First-principles data

When substitutional C on the Si site with added H near the SiO₂/4H-SiC{0001} interface (0.8 Å deep in 4H-SiC, interface 1, Si-face (0001) 4H-SiC/SiO₂) is calculated with HSE06 (remark: one site in one model; not checked against measurements), the energy required to remove the H atom to a free neutral atom at fixed defect charge -1 is 3.78 eV and the energy gain on capture of a neutral H atom from vacuum (Fermi level at the 4H-SiC conduction-band minimum, positive if exothermic) is 3.61 eV.
We ran HISS on N on O's site with added H near the interface of amorphous SiO2 on amorphous InGaZnO4 (model 2) (1.5 Å into the amorphous InGaZnO4 from interface 1) (remark: one site in one model; the passivant doesn't stay bonded at the defect; not checked against measurements) and found that its energy required to remove the H atom to a free neutral atom at fixed defect charge +1 is 3.22 eV.
When Zn-site Ge with added H close to the a-Al₂O₃/a-InGaZn₄O₇ interface (2.3 Å into the a-InGaZn₄O₇ from interface 1) is calculated with HISS (remark: one site in one model; its depth differs with its charge; not checked against measurements), the dissociation energy for release of a free H atom, E_F = E_VBM of a-InGaZn₄O₇ is 4.70 eV and the detachment energy of hydrogen as a free atom when the Fermi level lies at midgap of amorphous InGaZn₄O₇ is 3.00 eV.
When V_O with added H near the a-HfO₂/a-InGaZnO₄ interface (1.1 Å into the a-HfO₂ from interface 1) is calculated with r2SCAN (remark: one site in one model; a nearby site is lower; a lower state of another sort isn't counted; a lower structure may be missing; the passivant doesn't stay bonded at the defect; includes a wider rearrangement of the stack; not checked against measurements), the dissociation energy for release of a free H atom, E_F = E_VBM of a-InGaZnO₄ is 6.76 eV, the detachment energy of hydrogen as a free atom when the Fermi level lies at midgap of amorphous InGaZnO₄ is 6.01 eV and the energy gain on capture of a free H atom (positive if bound), Fermi level at the a-InGaZnO₄ conduction band minimum is 5.25 eV.
When Al on In's site with added H near the interface of amorphous Al2O3 on amorphous In3GaZn2O8 (0.1 Å into the amorphous Al2O3 from interface 1) is calculated with HISS (remark: one site in one model; includes a wider rearrangement of the stack; not checked against measurements), the energy required to remove the H atom to a free neutral atom at fixed defect charge +1 is 5.03 eV, the detachment energy of hydrogen as a free atom when the Fermi level lies at midgap of amorphous In₃GaZn₂O₈ is 4.64 eV and the energy gain on capture of a free H atom (positive if bound), Fermi level at the a-In₃GaZn₂O₈ conduction band minimum is 3.04 eV.
When a dangling bond on twofold Si-coordinated N with H added near the Si₃N₄/Si(001) interface (0.6 Å into the a-Si₃N₄ from interface 2) is calculated with r2SCAN (remark: one site in one model; a lower structure may be missing; not checked against measurements), the BE relative to gas-phase atomic H (E_F − E_V = 0 in Si, positive = favorable binding) is 3.60 eV, the binding energy relative to an isolated H atom with the Fermi level at Si midgap (positive = bound) is 3.22 eV and the binding energy relative to an isolated H atom with the Fermi level at the Si conduction band minimum (positive = bound) is 2.84 eV.
We ran HISS on V_O with added H near the a-HfO₂/a-InGa₃Zn₂O₈ interface (1.4 Å into the a-InGa₃Zn₂O₈ from interface 1) (remark: one site in one model; includes a wider rearrangement of the stack; a lower structure may be missing; the passivant doesn't stay bonded at the defect; not checked against measurements) and found that its energy required to remove the H atom to a free neutral atom at fixed defect charge +2 is 1.33 eV.
We ran HISS on Ga-site Al with added H close to the a-Al₂O₃/a-InGaZnO₄ interface (0.4 Å into the a-InGaZnO₄ from interface 1) (remark: one site in one model; not checked against measurements) and found that its dissociation energy for release of a free H atom, E_F = E_VBM of a-InGaZnO₄ is 6.54 eV, its detachment energy of hydrogen as a free atom when the Fermi level lies at midgap of amorphous InGaZnO₄ is 4.76 eV and its energy gain on capture of a free H atom (positive if bound), Fermi level at the a-InGaZnO₄ conduction band minimum is 2.98 eV.
When a Ge dangling bond (backed by two Si and one Ge) with added H near the interface of SiO2 on relaxed Si0.5Ge0.5(001) (0.9 Å deep in Si₀.₅Ge₀.₅, measured from interface 1) is calculated with HISS (remark: one site in one model; a lower structure may be missing; the same calculation in HSE06 missed its lab check), the energy required to remove the H atom to a free neutral atom at fixed defect charge 0 is 3.34 eV, the hydrogen binding energy referenced to the free atom (Fermi energy at the Si₀.₅Ge₀.₅ valence-band maximum, positive if favourable) is 3.34 eV, the energy gain on capture of a neutral H atom from vacuum (Fermi level at the centre of the Si₀.₅Ge₀.₅ gap, positive if exothermic) is 3.34 eV and the energy cost of removing the bound H as a free atom with E_F at the conduction band edge of Si₀.₅Ge₀.₅ is 2.75 eV.
We ran HSE06 on a Ga dangling bond (backed by three N) with added H near the interface of SiO2 on the polar faces of GaN (0.7 Å into the GaN from interface 1, the Ga face, (0001), of GaN against SiO2) (remark: one site in one model; a lower structure may be missing; the passivant doesn't stay bonded at the defect; the defect moves or rebonds away from this site; not checked against measurements) and found that its energy required to remove the H atom to a free neutral atom at fixed defect charge +1 is 1.10 eV.
We ran HSE06 on an N vacancy with added H near the interface of pseudomorphic Al0.25Ga0.75N on GaN(0001) (1.6 Å inside GaN from interface 1, Al₀.₂₅Ga₀.₇₅N/GaN on the (0001) Ga face) (remark: one site in one model; its depth differs with its charge; not checked against measurements) and found that its energy required to remove the H atom to a free neutral atom at fixed defect charge +1 is 1.21 eV.
When an O dangling bond (backed by one Si) with added H near the interface of SiO2 on Si0.75Ge0.25(001) strained to Si (5.4 Å into the a-SiO₂ from interface 1) is calculated with HISS (remark: one site in one model; a lower structure may be missing; the same calculation in HSE06 missed its lab check), the hydrogen binding energy referenced to the free atom (Fermi energy at the Si₀.₇₅Ge₀.₂₅ valence-band maximum, positive if favourable) is 5.31 eV, the energy gain on capture of a neutral H atom from vacuum (Fermi level at the centre of the Si₀.₇₅Ge₀.₂₅ gap, positive if exothermic) is 4.73 eV and the energy cost of removing the bound H as a free atom with E_F at the conduction band edge of Si₀.₇₅Ge₀.₂₅ is 4.14 eV.
When a silicon dangling bond (three carbon neighbors) with added hydrogen near the interface between Al₂O₃ and the (0001) face of 4H-SiC (0.9 Å deep in 4H-SiC, interface 1, Si-face (0001) 4H-SiC/Al₂O₃) is calculated with HSE06 (remark: one site in one model; a lower structure may be missing; this method missed its lab check), the energy required to remove the H atom to a free neutral atom at fixed defect charge 0 is 3.89 eV, the energy required to remove the bound H as a free atom when the Fermi level lies at the 4H-SiC valence band maximum (VBM) is 2.24 eV, the energy gain on capture of a neutral H atom from vacuum (Fermi level at the centre of the 4H-SiC gap, positive if exothermic) is 3.81 eV and the energy gain on capture of a neutral H atom from vacuum (Fermi level at the 4H-SiC conduction-band minimum, positive if exothermic) is 3.30 eV.
We ran HSE06 on the hydrogen-decorated oxygen vacancy close to the a-Al₂O₃/bixbyite-In₂O₃(001) interface (4.7 Å deep in bixbyite-phase In₂O₃, relative to interface 1) (remark: one site in one model; the passivant doesn't stay bonded at the defect; not checked against measurements) and found that its energy required to remove the H atom to a free neutral atom at fixed defect charge +2 is 1.77 eV.
We ran r2SCAN on In-site W with added H close to the a-HfO₂/a-In₃GaZn₂O₈ interface (1.3 Å into the a-In₃GaZn₂O₈ from interface 1) (remark: one site in one model; includes a wider rearrangement of the stack; not checked against measurements) and found that its energy required to remove the H atom to a free neutral atom at fixed defect charge +2 is 2.73 eV.
When a Zn vacancy with added H near the interface of amorphous HfO2 on amorphous InGaZn4O7 (2.2 Å into the amorphous InGaZn4O7 from interface 1) is calculated with HISS (remark: one site in one model; includes a wider rearrangement of the stack; the passivant doesn't stay bonded at the defect; its depth differs with its charge; not checked against measurements), the energy gain on capture of a free H atom (positive if bound), Fermi level at the a-InGaZn₄O₇ conduction band minimum is 2.95 eV.